DFT (r2SCAN) run on non-crystalline In–Ga–Zn oxide with [In]:[Ga]:[Zn] = 5:1:6, O atom (bonded to 3 In and 1 Zn; 3.54 Å from the defect) at interstitial H (charge +1; as a hydroxyl; nearest metals Zn at 2.4 Å, In at 2.5 Å, In at 2.6 Å, In at 2.7 Å and In at 3.0 Å) (remark: such values missed their lab check; a learned potential made the glass; the structure isn't a minimum in HSE06) finished: electric quadrupole coupling constant C_Q of the O-17 nucleus = 3.17 MHz, quadrupolar asymmetry = 0.23
LAK on r²SCAN geometries run on amorphous In-Ga oxide (In:Ga = 1:1), O atom (bonded to 3 Ga; 2.24 Å from the defect) at interstitial H (charge -1; as a hydroxyl; nearest metals Ga at 2.3 Å, Ga at 2.6 Å, In at 2.6 Å, In at 2.9 Å and Ga at 3.1 Å) (remark: such values missed their lab check; a learned potential made the glass; metals trap two of the electrons, and in HSE06 such forms are almost never as stable as charge +1; includes a lasting rearrangement of the glass) finished: electric quadrupole coupling constant C_Q of the O-17 nucleus = 5.97 MHz
HSE06 on r²SCAN geometries run on gallium zinc oxide (amorphous, 1 Ga per 5 Zn), O atom (bonded to 4 Zn; 2.84 Å from the defect) at an O vacancy (charge +2; the missing O was bonded to 4 Zn; nearest metals Zn at 1.9 Å, Zn at 2.0 Å, Zn at 2.3 Å, Zn at 2.4 Å and Ga at 2.9 Å) (remark: such values missed their lab check; a learned potential made the glass) finished: electric quadrupole coupling constant C_Q of the O-17 nucleus = -2.50 MHz
DFT (r2SCAN) run on amorphous Ga-Zn oxide (Ga:Zn = 5:1), O atom (bonded to 3 Ga; 2.50 Å from the defect) at an O vacancy (charge +2; the missing O was bonded to 3 Ga; nearest metals Ga at 1.9 Å, Ga at 2.2 Å, Ga at 2.3 Å, Ga at 3.0 Å and Ga at 3.5 Å) (remark: such values missed their lab check; a learned potential made the glass) finished: electric quadrupole coupling constant C_Q of the O-17 nucleus = 4.41 MHz, quadrupolar asymmetry = 0.89
LAK on r²SCAN geometries run on amorphous In-Ga oxide (In:Ga = 3:1), O atom (bonded to 3 In and 1 Ga; 2.90 Å from the defect) at interstitial H (charge -1; as a hydroxyl; nearest metals Ga at 2.3 Å, Ga at 2.4 Å, In at 2.8 Å, In at 3.0 Å and In at 3.1 Å) (remark: such values missed their lab check; a learned potential made the glass; it may ionize in a larger cell; metals trap two of the electrons, and in HSE06 such forms are almost never as stable as charge +1) finished: electric quadrupole coupling constant C_Q of the O-17 nucleus = 2.29 MHz
LAK on r²SCAN geometries run on non-crystalline In–Ga–Zn oxide with [In]:[Ga]:[Zn] = 1:4:1, O atom (bonded to 2 In, 1 Ga and 1 Zn; 2.73 Å from the defect) at interstitial H (charge +1; as a hydroxyl; nearest metals Ga at 2.4 Å, Zn at 2.5 Å, In at 2.6 Å, In at 2.8 Å and Zn at 3.4 Å) (remark: such values missed their lab check; a learned potential made the glass) finished: electric quadrupole coupling constant C_Q of the O-17 nucleus = 1.20 MHz
LAK on r²SCAN geometries run on non-crystalline In–Ga–Zn oxide with [In]:[Ga]:[Zn] = 2:3:1, O atom (bonded to 1 In, 1 Ga and 2 Zn; 3.90 Å from the defect) at interstitial H (charge -1; as a hydroxyl; nearest metals Ga at 2.6 Å, Ga at 2.6 Å, Ga at 2.8 Å, Ga at 3.4 Å and Zn at 3.4 Å) (remark: such values missed their lab check; a learned potential made the glass; it may ionize in a larger cell; metals trap two of the electrons, and in HSE06 such forms are almost never as stable as charge +1) finished: electric quadrupole coupling constant C_Q of the O-17 nucleus = -0.94 MHz
LAK on r²SCAN geometries run on indium gallium oxide (amorphous, 1 In per 5 Ga), O atom (bonded to 2 In and 2 Ga at 1.88 to 2.31 Å), pristine, quenched model 7 (remark: such values missed their lab check; a learned potential made the glass) finished: electric quadrupole coupling constant C_Q of the O-17 nucleus = -2.05 MHz
DFT (r2SCAN) run on gallium zinc oxide (amorphous, 1 Ga per 1 Zn), O atom (bonded to 1 Ga and 2 Zn; 3.38 Å from the defect) at an O vacancy (charge +2; the missing O was bonded to 4 Zn; nearest metals Zn at 1.8 Å, Zn at 2.1 Å, Zn at 2.4 Å, Zn at 2.5 Å and Ga at 3.0 Å) (remark: such values missed their lab check; a learned potential made the glass) finished: electric quadrupole coupling constant C_Q of the O-17 nucleus = 5.43 MHz, quadrupolar asymmetry = 0.14
r²SCAN with semicore states run on non-crystalline In–Ga–Zn oxide with [In]:[Ga]:[Zn] = 1:2:1, O atom (bonded to 2 In, 1 Ga and 1 Zn at 2.01 to 2.23 Å), pristine, quenched model 7 (remark: such values missed their lab check; a learned potential made the glass) finished: electric quadrupole coupling constant C_Q of the O-17 nucleus = -2.05 MHz
HSE06 on r²SCAN geometries run on indium zinc oxide (amorphous, 2 In per 1 Zn), O atom (bonded to 2 In and 1 Zn; 3.35 Å from the defect) at interstitial H (charge -1; as a hydroxyl; nearest metals In at 2.4 Å, In at 2.5 Å, Zn at 2.6 Å, In at 2.7 Å and In at 2.8 Å) (remark: such values missed their lab check; a learned potential made the glass; it may ionize in a larger cell; metals trap two of the electrons, and in HSE06 such forms are almost never as stable as charge +1; includes a lasting rearrangement of the glass; the sign means little, as η is near 1) finished: electric quadrupole coupling constant C_Q of the O-17 nucleus = -4.38 MHz
HSE06 on r²SCAN geometries run on amorphous form of InGaZnO₄, O atom (bonded to 1 In, 2 Ga and 1 Zn; 2.81 Å from the defect) at an O vacancy holding one H (charge -1; as H on metal; the missing O was bonded to 1 In, 1 Ga and 1 Zn; nearest metals Ga at 1.7 Å, Zn at 1.7 Å, In at 2.4 Å, Ga at 2.6 Å and In at 2.9 Å) (remark: such values missed their lab check; a learned potential made the glass; it may ionize in a larger cell; metals trap two of the electrons, and in HSE06 such forms are almost never as stable as charge +1; the sign means little, as η is near 1) finished: electric quadrupole coupling constant C_Q of the O-17 nucleus = 3.48 MHz